First-principles data

compound  space group  case  method  remark  result
Pt segregated at the Σ5 (210)[001] symmetric tilt grain boundary in fcc Rh  -  one solute atom per 0.81 nm²  RPBE  only its sign in r2SCAN was checked against measurements  effect of solute on work of separation, per solute atom, Rice-Wang (positive = cohesion-enhancing, negative = embrittling), ground-state solute site on either fracture surface -0.18 eV
amorphous In-Ga-Zn oxide (In:Ga:Zn = 3:2:1)  -  O atom (neighbours Ga at 1.91 Å (which has 5 O), In at 2.19 Å (6 O), In at 2.20 Å (5 O), In at 2.23 Å (5 O); 2.5 Å from the defect) at interstitial H (charge -1; as H on metal; nearest metals In at 1.8 Å, In at 2.2 Å, Zn at 2.8 Å, In at 3.2 Å and Ga at 3.4 Å)  LAK ΔSCF on r2SCAN geometries  not checked against measurements; a learned potential made the glass; usually not the lowest form at this charge; without the cell's charged background, about 0.2 eV higher per unit of positive charge  O 1s core-level binding energy shift relative to the O average in the defect-free film -0.62 eV
Si(110) covered with hydrogen except at the reacting site  -  band of the Si-H stretch of SiH3 bonded to Si (one mode per cell) at the reacting site after the step Si2H6(g) → SiH3* + SiH3* (at two bonded surface atoms (bare Si and bare Ge)), 1.3 nm² cell  r2SCAN+rVV10  the product may have lower forms  average length of the stretching bonds 1.480 Å; k_∥ (Cartesian, interatomic, along the bond) 17.0 eV/Å²
interstitial O near the interface of SiO2 on Si(001)  -  0.4 Å into the Si from interface 1, bonded to 2 Si at charge +2, bonded to 2 Si at charge -2, Fermi level at the VBM of Si, against O2 molecules  DFT-r2SCAN  one site in one model; the defect moves or rebonds away from this site; not checked against measurements  defect formation energy E_f for q = 0 -3.88 eV
β-Ga2O3  C2/m  Ti on Ga's site next to Zn on Ga's site, charge +1, spin 1/2, on the Ga site with 4 O at a mean 1.84 Å and the Ga site with 6 O at a mean 2.00 Å, about C1 symmetry, nucleus: Ti with 6 O at 1.81 to 2.14 Å, part of the defect, 4.65 Å from the atom with the most spin  DFT-HSE06  not checked against measurements  ⁴⁷Ti QCC 28.6 MHz; EFG asymmetry parameter η 0.81
lone Ni ad-atom on Ru(10-10)  -  -  r2SCAN+rVV10  this method missed its lab check on metal adatoms; the slab's magnetism may be an artefact  adatom adsorption energy E_ads (gas-phase atom as zero, negative if bound) -4.503 eV
bare (110)-oriented tungsten surface  -  C atom (in C4H10O2P; bonded to 3 H and C) of reacted BuPO3H2 (split into C4H10O2P (on W) and OH (on W)), coverage 0.67 per nm²  RPBE ΔSCF on r2SCAN+rVV10 geometries  its lab check passed, but had no case like this; other products may be lower  binding energy of the C 1s photoemission line (zero at the Fermi level, calibrated using one measured line) 284.67 eV
homogeneous gas-phase protolytic reaction between Ti(CH₃O)₂F₂ and CH₃OH producing Ti(CH₃O)₃F and HF  -  -  r2SCAN-D4//ωB97X-D3(BJ)  the same calculation in ωB97M-V missed its lab check on activation energies; the saddle lies below the separated products  activation enthalpy at 298 K relative to the separated reactants on the singlet surface 4.7 kJ/mol